Computed values

According to r²SCAN+rVV10, a free-standing (010) film of 6 cation layers cut from polar orthorhombic (Pca21) ZrO2 (polar axis c, 2×1 cell, bare, doped with 2 N for O and 1 O vacancy per 54 Å² cell, dopants in the outermost cation layer) (remark: this method missed its lab check; includes a rearrangement of a face with the dopants in the middle) has a segregation energy from the film's middle (negative if favorable) of -0.097 eV per N.